Simulation summary

| crystal | system | theory | remark | result |
|---|---|---|---|---|
| gas-phase reaction CH3CH(CH3)NCCHNC(CH3)CH3 → CH3C(CH3)NCHCN + CH3CHCH3 | - | r2SCAN-D4//PBE0-D3(BJ) | not checked against measurements | molar enthalpy of reaction at 298 K 160.8 kJ mol⁻¹ |
| the gas-phase oxygen transfer CoCp(CO) + N2O → CoOCp(CO) + N2 | - | PW6B95-D3(BJ)//ωB97X-D3(BJ) | the same calculation in ωB97M-V missed its lab check on transition metals' reaction enthalpies; a species has a lower, rearranged form | enthalpy change from reactants to products at 298 K -106.7 kJ mol⁻¹ |
| gas-phase reaction Al(OEt)3 + NH3 → Al(NH2)(OEt)2 + EtOH | - | PBE0-D3(BJ) | not checked against measurements | reaction enthalpy change, ΔH_rxn (298 K) 42.1 kJ mol⁻¹; ΔS_rxn at 298 K and 1 bar 34 J/(mol K) |
| gas-phase ligand exchange Pt(acac)2 + Al(CH3)3 → Pt(acac)(CH3) + Al(acac)(CH3)2 | acac: acetylacetonate | PW6B95-D3(BJ)//ωB97X-D3(BJ) | not checked against measurements | enthalpy change from reactants to products at 298 K -54.3 kJ mol⁻¹ |
| gas-phase reaction CoCp(CO)2 + Si(OH)(NH2)3 → Co(OSi(NH2)3)(CO)2 + CpH | second reactant: a molecular model of a silanol on nitride; surface modeled: silicon nitride | PW6B95-D3(BJ)//ωB97X-D3(BJ) | not checked against measurements; the new group bends back onto the metal, which a surface may not allow; a ground state's spin is unsure | enthalpy change from reactants to products at 298 K 78.8 kJ mol⁻¹ |
| gas-phase reaction Sb(OMe)3 + H2O → Sb(OH)(OMe)2 + MeOH | - | CCSD(T)//PBE0-D3(BJ) | not checked against measurements | reaction enthalpy change, ΔH_rxn (298 K) 2.4 kJ mol⁻¹ |
| gas-phase reaction RuI3 + H2 → RuHI2 + HI | - | r2SCAN-D4//PBE0-D3(BJ) | not checked against measurements | reaction enthalpy change, ΔH_rxn (298 K) 80.9 kJ mol⁻¹ |
| the gas-phase reaction CH3CH(OH)CH2NCH2 → CH3CHCHNCH2 + H2O | - | r2SCAN+rVV10//PBE0-D3(BJ) | not checked against measurements | molar enthalpy of reaction at 298 K 41.5 kJ mol⁻¹ |
| gas-phase reaction GaMe2(tBu) → GaHMe2 + Me2C=CH2 | - | CCSD(T)//PBE0-D3(BJ) | not checked against measurements | reaction enthalpy change, ΔH_rxn (298 K) 85.6 kJ mol⁻¹ |
| gas-phase reaction HfCl4 + HF → HfFCl3 + HCl | - | ωB97M-V//PBE0-D3(BJ) | - | reaction enthalpy change, ΔH_rxn (298 K) -23.8 kJ mol⁻¹; ΔrG (298 K, 1 bar) -28 kJ mol⁻¹; ΔrG (500 K, 1 bar) -32 kJ mol⁻¹; ΔrG (700 K, 1 bar) -36 kJ mol⁻¹ |
| gas-phase reaction CH3CH(CH3)CH(CH3)CH3 → CH3CH(CH3)CHCH3 + CH3 | - | ωB97M(2)//PBE0-D3(BJ) | not checked against measurements | molar enthalpy of reaction at 298 K 369.6 kJ mol⁻¹ |
| gas-phase ligand-exchange reaction WOCl4 + BH3 → WH(O)Cl3 + BH2Cl | - | PW6B95-D3(BJ)//ωB97X-D3(BJ) | not checked against measurements | enthalpy change from reactants to products at 298 K -21.5 kJ mol⁻¹ |
| gas-phase reaction SiH3(NSi2H6) → SiH(NSi2H6) + H2 | NSi2H6: disilylamido | ωB97M-V//PBE0-D3(BJ) | - | reaction enthalpy change, ΔH_rxn (298 K) 171.1 kJ mol⁻¹; ΔrG (298 K, 1 bar) 136 kJ mol⁻¹; ΔrG (500 K, 1 bar) 109 kJ mol⁻¹; ΔrG (700 K, 1 bar) 82 kJ mol⁻¹ |
| gas-phase reaction between CrO2Cl2 and HCl yielding the addition product CrO(OH)Cl3 | - | PBE0-D3(BJ)//ωB97X-D3(BJ) | not checked against measurements | enthalpy change from reactants to products at 298 K 79.2 kJ mol⁻¹ |
| the gas-phase addition MoO2Br2 + Si2H6 → MoO(SiH3O)(SiH3)Br2 | - | PBE0-D3(BJ)//ωB97X-D3(BJ) | not checked against measurements | enthalpy change from reactants to products at 298 K -60.9 kJ mol⁻¹ |
| gas-phase ligand-exchange reaction RhCl(CO)2 + Al(CH3)3 → Rh(CH3)(CO)2 + Al(CH3)2Cl | - | PBE0-D3(BJ)//ωB97X-D3(BJ) | not checked against measurements | enthalpy change from reactants to products at 298 K -32.4 kJ mol⁻¹ |
| the gas-phase reaction Si(nPr)(NMe2)3 → SiH(NMe2)3 + propene | - | ωB97M-V//PBE0-D3(BJ) | not checked against measurements | reaction enthalpy change, ΔH_rxn (298 K) 119.8 kJ mol⁻¹; ΔrG (298 K, 1 bar) 67 kJ mol⁻¹; ΔrG (500 K, 1 bar) 29 kJ mol⁻¹; ΔrG (700 K, 1 bar) -8 kJ mol⁻¹ |
| gas-phase reaction BH3 + H2S → BH2(SH) + H2 | - | r2SCAN-D4//PBE0-D3(BJ) | not checked against measurements | reaction enthalpy change, ΔH_rxn (298 K) -99.1 kJ mol⁻¹ |
| gas-phase reaction MoI4 → MoI3 + I | - | optB88-vdW//PBE0-D3(BJ) | not checked against measurements | molar enthalpy of reaction at 298 K 250.0 kJ mol⁻¹ |
| gas-phase reaction Hf(CH3)2Cp2 + SiF(OH)(OSiH3)2 → Hf(OSiF(OSiH3)2)(CH3)Cp2 + CH4 | second reactant: a molecular model of a silanol beside a fluoride; surface modeled: silica | PBE0-D3(BJ)//ωB97X-D3(BJ) | not checked against measurements | enthalpy change from reactants to products at 298 K -205.1 kJ mol⁻¹ |
| the gas-phase reaction MoHBr5 → MoBr4 + HBr | - | ωB97M(2)//PBE0-D3(BJ) | not checked against measurements | reaction enthalpy change, ΔH_rxn (298 K) -89.8 kJ mol⁻¹ |
| gas-phase oxidative addition Mo(CH2CHCH2)Cp(CO) + Si2H6 → Mo(CH2CHCH2)(SiH3)2Cp(CO) | - | r2SCAN-D4//ωB97X-D3(BJ) | the same calculation in ωB97M-V missed its lab check on transition metals' reaction enthalpies | enthalpy change from reactants to products at 298 K -153.5 kJ mol⁻¹ |
| gas-phase reaction CH3C(CH2)NH2 → CH2C(CH2)NH2 + H | - | rev-vdW-DF2//PBE0-D3(BJ) | not checked against measurements | molar enthalpy of reaction at 298 K 368.1 kJ mol⁻¹ |
| the gas-phase reaction AlBrCl2 → AlCl2 + Br | - | CCSD(T)//PBE0-D3(BJ) | not checked against measurements | molar enthalpy of reaction at 298 K 413.9 kJ mol⁻¹ |
| gas-phase ligand exchange Cu(acac)2 + SiH2Cl2 → Cu(acac)Cl + SiH2ClOC(CH3)(CHC(CH3)(O)) | acac: acetylacetonate | ωB97M-V//ωB97X-D3(BJ) | not checked against measurements | enthalpy change from reactants to products at 298 K 31.3 kJ mol⁻¹; Gibbs free energy of reaction at 100 °C and 1 bar 21.1 kJ mol⁻¹; Gibbs free energy of reaction at 200 °C and 1 bar 18.4 kJ mol⁻¹; Gibbs free energy of reaction at 300 °C and 1 bar 15.7 kJ mol⁻¹; Gibbs free energy of reaction at 400 °C and 1 bar 13.1 kJ mol⁻¹ |
| gas-phase reaction Zr(N(CH3)2)3Cp → Zr(N(CH3)2)2(CH3N)Cp + CH3 | - | rev-vdW-DF2//PBE0-D3(BJ) | not checked against measurements | molar enthalpy of reaction at 298 K 316.5 kJ mol⁻¹ |
| gas-phase reaction Ru(C2H5)Cp(CO) + Si(OH)(NH2)3 → RuH(OSi(NH2)3)(C2H5)Cp(CO) | second reactant: a molecular model of a silanol on nitride; surface modeled: silicon nitride | PW6B95-D3(BJ)//ωB97X-D3(BJ) | not checked against measurements; a species has a lower, rearranged form | enthalpy change from reactants to products at 298 K 54.7 kJ mol⁻¹ |
| gas-phase ligand-exchange reaction MoOCl4 + AlH3 → MoH(O)Cl3 + AlH2Cl | - | PW6B95-D3(BJ)//ωB97X-D3(BJ) | not checked against measurements | enthalpy change from reactants to products at 298 K -107.9 kJ mol⁻¹ |
| gas-phase reaction Zn(OEt)2 → ZnH(OEt) + MeCHO | - | r2SCAN-D4//PBE0-D3(BJ) | not checked against measurements | reaction enthalpy change, ΔH_rxn (298 K) 82.5 kJ mol⁻¹ |
| gas-phase reaction Hf(CH3)2Cp2 + cyclo[OSiH2OSiH2OSiH2OSiH2] → Hf(OSiH2OSiH2OSiH2OSiH2CH3)(CH3)Cp2 | second reactant: a molecular model of a siloxane ring of four Si; surface modeled: silica | ωB97M-V//ωB97X-D3(BJ) | not checked against measurements | enthalpy change from reactants to products at 298 K -96.2 kJ mol⁻¹; Gibbs free energy of reaction at 100 °C and 1 bar -28.4 kJ mol⁻¹; Gibbs free energy of reaction at 200 °C and 1 bar -8.6 kJ mol⁻¹; Gibbs free energy of reaction at 300 °C and 1 bar 11.2 kJ mol⁻¹; Gibbs free energy of reaction at 400 °C and 1 bar 31.1 kJ mol⁻¹ |
| gas-phase reaction Ga(NEtMe)3 → Ga(NHMe)(NEtMe)2 + C2H4 | - | ωB97M(2)//PBE0-D3(BJ) | not checked against measurements | reaction enthalpy change, ΔH_rxn (298 K) 79.5 kJ mol⁻¹ |
| the gas-phase protolysis MoCp(CO)2(NO) + N2H4 → Mo(NH2NH)(CO)2(NO) + CpH | - | CCSD(T)//ωB97X-D3(BJ) | the same calculation in ωB97M-V missed its lab check on transition metals' reaction enthalpies | enthalpy change from reactants to products at 298 K 138.8 kJ mol⁻¹ |